Computed values

At the HSE06 on r2SCAN geometries level, an In atom (neighbours O at 2.06, 2.14, 2.21 and 2.63 Å; H at 1.69 Å; nearest metal In at 3.17 Å; 1.69 Å from the defect) at an O vacancy holding two H (charge 0; as two H on metals; the missing O was bonded to 1 In, 1 Ga and 1 Zn; nearest metals Zn at 2.6 Å, In at 2.6 Å, Ga at 2.7 Å, Zn at 2.9 Å and Zn at 3.2 Å) in low-density a-InGaZnO4 (ρ = 5.53 g/cm³) (remark: such values missed their lab check, which had only other elements; a learned potential made the glass) shows a C_Q(¹¹⁵In) of -620 MHz and a η (EFG) of 0.21.